DFT results

Calculations on the gas-phase dissociative ionization e⁻ + Mo(MeCp) → Mo + MeCp⁺ + 2 e⁻ with B2GP-PLYP-D3(BJ)//ωB97X-D3(BJ) (remark: not checked against measurements; a ground state's spin is unsure) yield a thermodynamic threshold (T = 0 K) of 10.25 eV.

Calculations on the gas-phase dissociative electron attachment e⁻ + CH3CHFCH3 → CH3CFCH3⁻ + H (parent molecule: 2-fluoropropane) with CCSD(T)//ωB97X-D3(BJ) (remark: not checked against measurements) yield a thermodynamic threshold (T = 0 K) of 3.97 eV.

Calculations on the gas-phase dissociative electron attachment e⁻ + Zr(NH2)(NMe2)2 → Zr(NMe2)2⁻ + NH2 with PBE0-D3(BJ)//ωB97X-D3(BJ) (remark: not checked against measurements) yield a thermodynamic threshold (T = 0 K) of 4.06 eV.

Calculations on dissociative electron attachment to gas-phase B(SiCl₃)Cl₂ yielding Cl⁻ and B(SiCl₃)Cl with ωB97M-V//ωB97X-D3(BJ) (remark: not checked against measurements) yield a thermodynamic threshold (T = 0 K) of 1.56 eV.

With ωB97M-V//ωB97X-D3(BJ), we obtain for the gas-phase dissociative electron attachment e⁻ + Si(NH2)(NMe2) → Si(NMe2)⁻ + NH2 (remark: not checked against measurements; a ground state's spin is unsure) a thermodynamic threshold (T = 0 K) of 4.22 eV.

With PBE0-D3(BJ)//ωB97X-D3(BJ), we obtain for the gas-phase dissociative electron attachment e⁻ + ZrCpBr3 → ZrBr3⁻ + Cp (remark: not checked against measurements; a ground state's spin is unsure) a thermodynamic threshold (T = 0 K) of 2.69 eV.

Calculations on the gas-phase dissociative ionization e⁻ + GaMe3(PMe3) → GaMe2(PMe3)⁺ + CH3 + 2 e⁻ with r²SCAN-D4//ωB97X-D3(BJ) (remark: not checked against measurements) yield a thermodynamic threshold (T = 0 K) of 7.68 eV.

Calculations on the gas-phase dissociative ionization e⁻ + ZnEt(tBu) → Zn(tBu) + C2H5⁺ + 2 e⁻ with B2GP-PLYP-D3(BJ)//ωB97X-D3(BJ) (remark: not checked against measurements) yield a thermodynamic threshold (T = 0 K) of 10.70 eV.

With PBE0-D3(BJ)//ωB97X-D3(BJ), we obtain for the gas-phase dissociative ionization e⁻ + Zr(NMe2)4 → Zr(NMe2)3 + NMe2⁺ + 2 e⁻ (remark: not checked against measurements; a ground state's spin is unsure; the ion is taken intact, though it has a lower isomer) a thermodynamic threshold (T = 0 K) of 12.32 eV.

With ωB97M-V//ωB97X-D3(BJ), we obtain for the gas-phase dissociative electron attachment e⁻ + (CF3)2CHOH → CF3CH(CF2)OH⁻ + F (parent molecule: hexafluoroisopropanol) (remark: not checked against measurements) a thermodynamic threshold (T = 0 K) of 3.62 eV.

With ωB97M-V//ωB97X-D3(BJ), we obtain for dissociative electron capture by SO(OH)₂ in the gas phase giving SO(OH) + OH⁻ (parent molecule: sulfurous acid) (remark: not checked against measurements) a thermodynamic threshold (T = 0 K) of 1.44 eV.

Calculations on the gas-phase dissociative electron attachment e⁻ + GeMeI → GeI + CH3⁻ with ωB97M-V//ωB97X-D3(BJ) (remark: not checked against measurements) yield a thermodynamic threshold (T = 0 K) of 2.58 eV.